According to r2SCAN, Ag2 Ba2 Mg3 (C2/m) has a Bader partial charge averaged over Ba sites of 1.03 e, a Bader partial charge averaged over Mg sites of 0.81 e and a Bader partial charge averaged over Ag sites of -2.24 e.

At the r²SCAN+rVV10 level, F2 Mo1 O2 (Cmcm) shows a Bader partial charge averaged over Mo sites of 2.96 e, a Bader partial charge averaged over O sites of -0.88 e and a Bader partial charge averaged over F sites of -0.59 e.

At the r2SCAN level, Zr2TaCu6 (P6/mmm) shows a Bader partial charge averaged over Zr sites of 1.25 e, a Bader partial charge averaged over Ta sites of 0.95 e and a Bader partial charge averaged over Cu sites of -0.57 e.

According to r2SCAN, Rh1 S2 (Pa-3) has a Bader partial charge averaged over Rh sites of 0.48 e and a Bader partial charge averaged over S sites of -0.24 e.

At the r²SCAN+rVV10 level, C24H18CuN8O2 (P-1) shows a Bader partial charge averaged over Cu sites of 1.11 e, a Bader partial charge averaged over C sites of 0.15 e, a Bader partial charge averaged over O sites of -1.17 e, a Bader partial charge averaged over N sites of -0.50 e and a Bader partial charge averaged over H sites of 0.09 e.

According to r2SCAN, MgAgAs-type LuAuSn has a Bader partial charge averaged over Lu sites of 1.73 e, a Bader partial charge averaged over Au sites of -1.61 e and a Bader partial charge averaged over Sn sites of -0.12 e.

According to r2SCAN, La2RuRh3 (P63/mmc) has a Bader partial charge averaged over La sites of 1.33 e, a Bader partial charge averaged over Ru sites of -0.46 e and a Bader partial charge averaged over Rh sites of -0.73 e.

At the r²SCAN+rVV10 level, C4H8BNaO4 (C2/c) shows a Bader partial charge averaged over Na sites of 0.89 e, a Bader partial charge averaged over H sites of 0.01 e, a Bader partial charge averaged over B sites of 2.41 e, a Bader partial charge averaged over C sites of 0.51 e and a Bader partial charge averaged over O sites of -1.37 e.